Simulation summary

| Formula | Space group | Functional | Mean separation ⟨d⟩ between magnesium and its 4 closest neighbors [angstrom] |
|---|---|---|---|
| Cd2MgO6Pb3 | Imm2 | r2SCAN+rVV10 | 2.007 |
| CdMg2Se2Te2Zn | Cmm2 | PBE | 2.704 |
| HgMgS2Se2Zn2 | Ima2 | PBEsol | 2.498 |
| CdMgO3Zn | P1 | r2SCAN | 1.975 |
| MgSSeZn | I212121 | PBEsol | 2.503 |
| MgO3Zn2 | Cm | PBEsol | 1.967 |
| GeMg2N4Si | Pc | PBE | 2.105 |
| Mg3O4Zn | Amm2 | PBE | 1.989 |